TaMoCo4 (P-3m1) by DFT-r2SCAN -> μ_0M_s 1.11 T, spin polarization ratio at the Fermi level -16 %
hexagonal Ta₂Se₃S (No. 187) by r2SCAN+rVV10 -> μ_0M_s 0.14 T, spin polarization ratio at the Fermi level -35 %
monoclinic TlReF₆ (No. 12) by DFT-r2SCAN -> μ_0M_s 0.18 T
monoclinic K₂NiZr₂F₁₂·6H₂O (No. 14) by r2SCAN+U -> μ_0M_s 0.061 T